Compound	Space group	System	experimental value	Functional	Result
VNbWC3	I4mm	+1% uniaxial strain along [100]	-	r2SCAN+SOC	average volume per atom 10.3 Å³/atom
ordered Mg0.25Zn0.75S0.5Te0.5	R3m	-	-	DFT (r2SCAN)	average volume per atom 24.8 Å³/atom
ScGe2BiSe5	P3m1	-	-	HSE12s	N(E) within ~0.2 eV of EF 0.174 states/eV per atom
ordered In1.5Ga0.5S1.5Se1.5	R3	-3% biaxial strain in the (0001) plane	-	HSE12	average volume per atom 21.8 Å³/atom
KScS2	P-3m1	-	-	hybrid DFT (HSE06)	electron band mass 0.76 mₑ
Ti2MoNbC4	P4mm	-	-	r2SCAN+SOC	average volume per atom 10.5 Å³/atom
2H-SiC	P63mc	+2.4% biaxial strain in the (11-20) plane, other dimensions held	unstrained SiC (4H, P63mc): static permittivity 10.1	DFT (r2SCAN)	static relative permittivity 10.3
VW	P-3m1	3 + 3 superlattice	-	DFT (PBEsol)	ρ0λ along c 7.958 10⁻¹⁶ Ω m²